First-principles data

Within rev-vdW-DF2, the band of the Si-O stretch of OH bonded to Si (mixed with the motion of the slab's own bonds; the higher in wavenumber of 2 such; one mode per cell) at the reacting site after the step O-H* + SiH3(NiPr2) → O-SiH3* + HNiPr2 on α-cristobalite SiO2(101) with 4.9 single silanols per nm² (1.6 nm² cell) (remark: such values missed their lab check in r2SCAN+rVV10; another conformer than in r2SCAN+rVV10; the product may have lower forms) is found to have a harmonic wavenumber of 954 1/cm.